Crystal & Case & Method & Remark & Core-level Hf 4f7/2 binding-energy shift (relative to the substrate's own line) [eV] & Initial-state part of the Hf 4f7/2 shift (relative to the substrate's own line) [eV] & Final-state (screening) part of the Hf 4f7/2 shift (relative to the substrate's own line) [eV] \\
\hline
hydroxylated monoclinic HfO2(001), with 7.6 bridging OH per nm² & surface Hf atom (bonded to 6 O, and to F of the adsorbate; 1.0 Å below the adsorbate-free surface's top heavy atom) beside reacted HF (split into F (on Hf) and H (on O)), coverage 0.95 per nm² & r²SCAN ΔSCF on r²SCAN+rVV10 geometries & its lab check passed, but had no case like this; other products may be lower; less sure for a transition metal in a compound & 0.43 & 0.08 & 0.35 \\